Calculations on the O$_\text{F}$ defect (site 1 of 3) in CaF$_5$Ti (space group No. 15) (site fraction 1/20) with HSE yield a calculated widest gap near the Fermi level of 3.632 eV, a calculated gap between filled and empty levels of 1.696 eV, a net spin moment of the cell of 3 μB and a largest spin moment on one atom of 0.763 μB.
With DD-PBE0, we obtain for Sr3Sn2O7 (space group Cmcm) a calculated widest gap near the Fermi level of 4.983 eV and a calculated gap between filled and empty levels of 4.983 eV.